First-principles data

We ran DFT-r2SCAN on an O atom (bonded to 2 Ga and 1 Zn; 2.84 Å from the defect) at an O vacancy (charge 0; the missing O was bonded to 1 Ga and 2 Zn; nearest metals Ga at 1.5 Å, Zn at 1.7 Å, Zn at 1.9 Å, Ga at 2.7 Å and Ga at 2.7 Å) in melt-quenched amorphous InGaZnO₄ (quench rate 270 K/ps) (remark: such values missed their lab check; a learned potential made the glass; includes a lasting rearrangement of the glass) and found that its quadrupole coupling C_Q of ¹⁷O is 5.39 MHz and its field-gradient asymmetry η is 0.56. When an O atom (bonded to 3 In and 1 Ga; 2.65 Å from the defect) at an O vacancy (charge 0; the missing O was bonded to 3 In and 1 Ga; nearest metals Ga at 1.6 Å, In at 1.9 Å, In at 2.4 Å, In at 2.5 Å and In at 3.7 Å) in amorphous In-Ga-O with In:Ga = 3:1 is calculated with DFT-r2SCAN (remark: such values missed their lab check; a learned potential made the glass; the sign means little, as η is near 1), the quadrupole coupling C_Q of ¹⁷O is 1.73 MHz and the field-gradient asymmetry η is 0.96. We ran LAK on r2SCAN geometries on an O atom (bonded to 3 Ga; 3.81 Å from the defect) at an O vacancy holding one H (charge -1; as H on metal; the missing O was bonded to 2 In, 1 Ga and 1 Zn; nearest metals In at 2.0 Å, In at 2.2 Å, Ga at 2.2 Å, Zn at 2.3 Å and Ga at 3.5 Å) in amorphous In-Ga-Zn-O (In:Ga:Zn = 1:3:2) (remark: such values missed their lab check; a learned potential made the glass; metals trap two of the electrons, and in HSE06 such forms are almost never as stable as charge +1) and found that its quadrupole coupling C_Q of ¹⁷O is 5.12 MHz. We ran HSE06 on r2SCAN geometries on an O atom (bonded to 3 In and 1 Zn; 1.88 Å from the defect) at an O vacancy (charge +2; the missing O was bonded to 2 In, 1 Ga and 1 Zn; nearest metals Zn at 1.9 Å, In at 2.3 Å, In at 2.5 Å, Ga at 2.5 Å and Ga at 3.6 Å) in amorphous In-Ga-Zn-O (In:Ga:Zn = 10:1:1) (remark: such values missed their lab check; a learned potential made the glass) and found that its quadrupole coupling C_Q of ¹⁷O is -3.26 MHz. We ran DFT-r2SCAN on an O atom (bonded to 1 In, 1 Ga and 2 Zn at 2.00 to 2.16 Å) in amorphous In-Ga-Zn-O (In:Ga:Zn = 3:1:2) (defect-free quenched configuration #1) (remark: such values missed their lab check; a learned potential made the glass) and found that its quadrupole coupling C_Q of ¹⁷O is -2.54 MHz and its field-gradient asymmetry η is 0.83. When an O atom (bonded to 3 In; 2.60 Å from the defect) at interstitial H (charge -1; as H on metal; nearest metals In at 1.9 Å, In at 2.0 Å, In at 2.9 Å, In at 3.1 Å and In at 3.1 Å) in amorphous form of In₂O₃ is calculated with LAK on r2SCAN geometries (remark: such values missed their lab check; a learned potential made the glass; usually not the lowest form at this charge), the quadrupole coupling C_Q of ¹⁷O is 5.51 MHz. We ran LAK on r2SCAN geometries on an O atom (bonded to 3 In and 1 Zn; 2.67 Å from the defect) at an O vacancy holding one H (charge -1; as H on metal; the missing O was bonded to 1 In, 1 Ga and 2 Zn; nearest metals In at 1.4 Å, In at 2.1 Å, In at 2.1 Å, Zn at 3.0 Å and Ga at 3.4 Å) in amorphous In-Ga-Zn-O (In:Ga:Zn = 4:2:3) (remark: such values missed their lab check; a learned potential made the glass; metals trap two of the electrons, and in HSE06 such forms are almost never as stable as charge +1) and found that its quadrupole coupling C_Q of ¹⁷O is 2.92 MHz. We ran DFT-r2SCAN on an O atom (bonded to 3 Ga at 1.84 to 2.02 Å) in amorphous Ga-Zn-O with Ga:Zn = 5:1 (defect-free quenched configuration #2) (remark: such values missed their lab check; a learned potential made the glass) and found that its quadrupole coupling C_Q of ¹⁷O is 5.67 MHz and its field-gradient asymmetry η is 0.14. When an O atom (bonded to 1 In and 2 Zn; 3.09 Å from the defect) at an O vacancy holding one H (charge +1; as H on metal; the missing O was bonded to 2 In and 1 Zn; nearest metals In at 2.0 Å, Zn at 2.1 Å, In at 2.2 Å, In at 3.1 Å and Zn at 3.7 Å) in amorphous In-Zn-O with In:Zn = 1:1 is calculated with HSE06 on r2SCAN geometries (remark: such values missed their lab check; a learned potential made the glass), the quadrupole coupling C_Q of ¹⁷O is 4.49 MHz. When an O atom (bonded to 2 In, 1 Ga and 1 Zn; 3.94 Å from the defect) at an O vacancy holding one H (charge +1; as H on metal; the missing O was bonded to 3 In; nearest metals In at 2.1 Å, In at 2.1 Å, In at 2.1 Å, Ga at 3.5 Å and In at 3.8 Å) in amorphous In-Ga-Zn oxide (In:Ga:Zn = 3:1:1) is calculated with LAK on r2SCAN geometries (remark: such values missed their lab check; a learned potential made the glass), the quadrupole coupling C_Q of ¹⁷O is -2.53 MHz. When an O atom (bonded to 3 Ga at 1.88 to 2.11 Å) in amorphous form of Ga₂O₃ (defect-free quenched configuration #3) is calculated with r2SCAN with semicore states (remark: such values missed their lab check; a learned potential made the glass), the quadrupole coupling C_Q of ¹⁷O is 3.09 MHz.